Calculated properties

compound  space group  system  functional  remark  result
BAs  F-43m  in shear on (111) along [-1-12], other stresses relaxed  r²SCAN  this method missed its lab check  theoretical strength in shear τth (first local maximum of the Cauchy stress) 30.1 GPa; theoretical shear strength normalised by the shear modulus 0.245
N_O in amorphous In-Ga-Zn-O (In:Ga:Zn = 1:1:2)  -  at an O site originally bonded to Ga at 1.84 Å, Ga at 1.88 Å, Zn at 1.97 Å, Fermi level at the conduction band minimum, against ½N2 and ½O2  DD-PBE0  a learned potential made the glass; not checked against measurements, and a related check on crystals missed; one site in one model  formation energy of the defect in the -1 charge state 3.36 eV
a-In-Zn-O (cation ratio In:Zn = 5:1)  -  O atom (bonded to 3 In and 1 Zn; 2.80 Å from the defect) at an O vacancy holding two H (charge 0; as two H on metals; the missing O was bonded to 3 In; nearest metals In at 2.0 Å, In at 2.1 Å, In at 2.3 Å, In at 2.8 Å and In at 3.3 Å)  r²SCAN  such values missed their lab check; a learned potential made the glass; the sign means little, as η is near 1  C_Q(¹⁷O) 3.10 MHz; EFG asymmetry parameter η 0.90
gaseous GeS  -  name: germanium monosulfide  ωB97M-V//ωB97X-D3(BJ)  not checked against measurements  adiabatic ionization potential 9.83 eV; vertical electron affinity 0.47 eV; adiabatic electron affinity (AEA) 0.61 eV; vertical detachment energy of the anion 0.72 eV
perovskite-phase SrTiO3 with 2 niobium substituted for titanium and 1 strontium vacancy for every 4 formula units  -  lowest arrangement found, stress-free, space group C2, pseudocubic axes a ≤ b ≤ c, single domain at 0 K and fixed strain  DFT-LDA  the same calculation in r2SCAN+rVV10 missed its lab check; a very soft mode makes the permittivity uncertain along one axis; the cell is polar, so this may be a frozen ferroelectric's response; omits the quantum motion that keeps real SrTiO3 non-polar  mean static dielectric constant ε0 287; static εr (E ∥ a) 520; static dielectric tensor component εbb 228; static dielectric constant along c 116
cyclo[C(CH2CH3)(SiH3)CHCHCHCH]* → EtCp* + SiH3* on Ni/Si-terminated NiSi(111)  -  -  rev-vdW-DF2  this method missed its lab check; a much lower path may exist; only an estimate, as no saddle converged  intrinsic activation energy of the surface step, from the adsorbed reactant 1.52 eV; transition-state energy relative to the gas-phase reactant -0.23 eV
clean (110) facet of Mo  -  reaction MoOF4 → MoOF3* + F* at a full inhibitor layer of (dimethylamino)trimethylsilane (bound by SiMe3(NMe2) → SiC5H14N* + ½ H2; 2.0 per nm²), 1.54 nm² cell  optB88-vdW//r²SCAN+rVV10  not checked against measurements; the inhibitors move aside, over an unknown barrier  ETS − E(separated reactants) -3.09 eV; energy barrier with respect to the adsorbed state 0.07 eV; ΔE, separated reactants → adsorbed products -3.18 eV
gaseous MoClBr3⁻  -  quartet, anion of: tribromochloromolybdenum  ωB97X-D3(BJ)  -  net atomic charge of molybdenum in the Hirshfeld scheme 0.38 e; net atomic charge of chlorine in the Hirshfeld scheme -0.31 e; lowest Br Hirshfeld atomic charge -0.38 e; highest net charge on an individual bromine atom from Hirshfeld population analysis -0.31 e; Hirshfeld Nα − Nβ for the Mo atom 2.47; Hirshfeld Nα − Nβ for the Cl atom 0.13
a-In-Ga-Zn-O (In:Ga:Zn = 3:2:1) containing an Cl_i defect  -  at a site where it rests at charge -1 as a chloride ion, with Cl bonded to In at 2.56 Å, Zn at 2.64 Å, In at 2.94 Å, Fermi level at the conduction band minimum, against ½Cl2  HSE  a learned potential made the glass; not checked against measurements; one site in one model  formation energy of the defect in the -1 charge state -0.61 eV
beta-Ga2O3  C2/m  N on O's site, threefold (two tetrahedral Ga neighbors) O site, neutral, 1 unpaired electron, averaged over directions  PBEsol (partly with r²SCAN force constants) + T-matrix and Boltzmann transport  the same calculation in r2SCAN missed its lab check; leaves out scattering by the defect's spin or reorientation  lattice contribution to the thermal conductivity at room temperature with 1 × 10¹⁷ defects per cm³ 17.0 W/mK; lattice thermal conductivity at room temperature for a defect concentration of 1 × 10¹⁸ cm⁻³ 17.0 W/mK; lattice heat conductivity for 1 × 10¹⁹ defects per cubic centimeter at room temperature 16.9 W/mK; κ_latt(300 K) at a defect concentration of 1×10²⁰ cm⁻³ 16.5 W/mK; kL (300 K, defect conc. 1e21 cm⁻³) 14.2 W/mK
SiHCl* dissociation to SiH* + Cl* at the (111) surface of nickel  -  -  optB88-vdW//rev-vdW-DF2  not checked against measurements  reaction energy with each species adsorbed separately -0.45 eV
MoSi2  I4/mmm, #139  decohesion between adjacent (101) planes, C11b structure, cut between atomic planes 0.98 Å apart, with Si outermost on both sides  r²SCAN  -  unrelaxed E_sep (opening δ = 0.15 Å) 0.168 J/m2; unrelaxed E_sep (opening δ = 0.3 Å) 0.581 J/m2; unrelaxed E_sep (opening δ = 0.45 Å) 1.125 J/m2; unrelaxed E_sep (opening δ = 0.56 Å) 1.553 J/m2; unrelaxed E_sep (opening δ = 0.6 Å) 1.710 J/m2; unrelaxed E_sep (opening δ = 0.8 Å) 2.468 J/m2
a free-standing (001) film of 6 cation layers cut from polar orthorhombic (Pca21) HfO2  -  polar axis c, with 1 × (OH⁻ added on the positive face and H⁺ added on the negative face) per 26 Å² cell  r²SCAN+rVV10  not checked against measurements; sensitive to the arrangement of H  E_vac at the face with positive polarisation charge referenced to E_vac at the face with negative polarisation charge 0.09 eV
IrO2  P42/mnm, #136  Ru_Ir defect  RPBE on r²SCAN geometries  not checked against measurements  Ru impurity formation energy, referenced to bulk Ru and bulk Ir -0.82 eV
H-covered Ge(110)  -  reaction GeCl2(g) + H* → GeHCl2* (insertion in a surface bond) at a surface Ge atom, 1.36 nm² cell  ωB97M-V//r²SCAN+rVV10  not checked against measurements  activation energy with respect to the adsorbed reactant 1.31 eV; saddle-point energy relative to the separated reactants 0.83 eV; Ea,rev 1.83 eV
clean TiN(100)  -  bis(ethylbenzene)molybdenum adsorbed on a full inhibitor layer of butanethiol (bound by BuSH → C4H9S* + ½ H2; 5.6 per nm²), less one molecule per cell,, 1.78 nm² cell, gas at 10 Pa  transition-state theory on r²SCAN+rVV10  not checked against measurements; a structure isn't fully relaxed; its electronic state is in doubt; the reference layer relaxed to a lower form; with estimated vibrations  log10 of the equilibrium fractional coverage of the molecular (non-dissociated) precursor state at 250 °C, ignoring its reactions -8.5
gas-phase reaction ReCp(CO)2(NH3) → ReCp(CO)(NH3) + CO  -  -  a collision-limit estimate on CCSD(T)//PBE0-D3(BJ)  not checked against measurements  upper bound on log10(k∞/s⁻¹) at 200 °C -9.5; upper bound on log10(k∞/s⁻¹) at 300 °C -4.6; upper bound on log10(k∞/s⁻¹) at 400 °C -1.2
neutral S atom interacting with a neutral Cl atom in vacuum  -  lowest electronic state found, relative to the separate atoms  scalar-relativistic LDA  not checked against measurements  interatomic potential energy U(r) at r = 0.15 Å 9728.6 eV; interatomic potential energy U(r) at r = 0.2 Å 5591.7 eV; interatomic potential energy U(r) at r = 0.25 Å 3520.1 eV; interatomic potential energy U(r) at r = 0.3 Å 2402.0 eV; interatomic potential energy U(r) at r = 0.35 Å 1739.8 eV; interatomic potential energy U(r) at r = 0.4 Å 1238.5 eV
otherwise clean 2×1-reconstructed Si(001) under an in-plane strain of +1.5%  -  reaction PH2* → PH* + H* (decomposition of an adsorbed fragment; the group's H moves to a surface Si atom that is two bonds from its site, and its P atom bonds to a surface Si atom that is bonded to its site) at the two atoms of one dimer (Si-PH2 and Si-H), 2.44 nm² cell  rev-vdW-DF2//r²SCAN+rVV10  r2SCAN+rVV10 missed its lab check on barriers; a bare dimer is flat rather than buckled in some state; a spin crossing wasn't calculated; on this stretched face a flat dimer may be lower  activation energy barrier (Ea) 0.97 eV; Ea,rev 0.98 eV
bare Cu(111)  -  reaction HfCl4 → HfCl3* + Cl* at a full inhibitor layer of hexafluoroacetylacetone (enol) (bound by Hhfac → C5HO2F6* + ½ H2; 2.7 per nm²), 1.48 nm² cell, gas at 10 Pa  transition-state theory on rev-vdW-DF2//r²SCAN+rVV10  not checked against measurements; from a constrained structure, not a true saddle; the inhibitors move aside, over an unknown barrier; the product can fall back, so it assumes a further step that takes 1 s; the top may be a constrained point on the way into the layer; with estimated vibrations  log10 of the net turnover frequency in s⁻¹ at 150 °C, neglecting competing reactions -8.5; log10 of the net turnover frequency in s⁻¹ at 250 °C, neglecting competing reactions -6.6; log10 of the net turnover frequency in s⁻¹ at 350 °C, neglecting competing reactions -5.3
gas-phase reaction B(NEtMe)3 + H2S → B(NEtMe)2(SH) + HNEtMe  -  -  PBE0-D3(BJ)  not checked against measurements  ΔH_rxn at 298 K 14.3 kJ/mol; entropy of reaction, ΔS_rxn (T = 298 K, P = 1 bar) 42 J/(mol K)
gas-phase dissociative ionization e⁻ + NHEt → NEt⁺ (rearranged) + H + 2 e⁻  -  parent molecule: ethylaminyl radical  B2GP-PLYP-D3(BJ)//ωB97X-D3(BJ)  not checked against measurements  thermochemical reaction threshold ΔE(0 K) 10.46 eV
complex of Mo-site vanadium and a neighboring hydrogen adatom in freestanding single-layer 2H-MoTe2  -  -  r²SCAN+rVV10  the same atoms are lower as another defect; a lower bound, as the guest's own compounds aren't counted; not checked against measurements  formation energy in the neutral charge state (Mo-rich, bcc V and H2 gas as the V and H reservoirs) 0.59 eV; formation energy in the neutral charge state (Te-rich, bcc V and H2 gas as the V and H reservoirs) -0.07 eV
Ca-doped polar orthorhombic ZrO2 (Pca2₁) with Ca on 3.12% of cation sites and charge-compensating vacancies on 1.56% of O sites  -  (001) film at 0% biaxial strain, one quasi-random Zr31CaO63 cell, single domain, axis 1 the long one and 3 along the polarization as counted from fluorite  r²SCAN  not checked against measurements  piezoelectric constant e33 -1.29 C/m2; piezoelectric constant e31 -1.59 C/m2; piezoelectric constant e32 -1.82 C/m2; piezoelectric constant e15 -0.26 C/m2; piezoelectric constant e24 0.68 C/m2